Computed values

When a Mn_i center in zircon (ZrSiO4) is calculated with r2SCAN with HSE06 band edges (remark: a lower state may be missing; a further charge may be stable), the highest stable charge state is 4 e. When a Ru_Al center in ordered AlSb0.125As0.875 (F-43m) (ordered alloy, 16e site, 3 As + 1 Sb neighbours at a mean 2.49 Å) is calculated with HSE06, the highest stable charge state is 1 e and the minimum stable charge state is -1 e. We ran r2SCAN with HSE06 band edges on a Rh_Al center in cubic AlP and found that its highest stable charge state is 2 e and its minimum stable charge state is -1 e. When a Be_Al center in ordered Ga0.125Al0.875N (Cm) (atomically ordered alloy, substitution at the 4b Wyckoff site, 4 neighbouring N atoms, average site–N distance 1.89 Å) is calculated with DD-RSH-CAM (remark: a further charge may be stable; this method missed its lab check), the highest stable charge state is 1 e.